Formula; Theory; Remark; Dens. [g/cc]; Elastic modulus (E) [GPa]; Mean cation coordination number; Average nearest-neighbor bond length [Å]; per-atom formation energy [eV/atom]
a-In0.78Sn0.12W0.1O1.71; r2SCAN+rVV10; a learned potential made the glass; 6.923; 103.172; 5.693; 2.122; -1.853